TiTe₇S₁₆ (C2), no spin by HSE06+D3 → heat of formation -0.09 eV/atom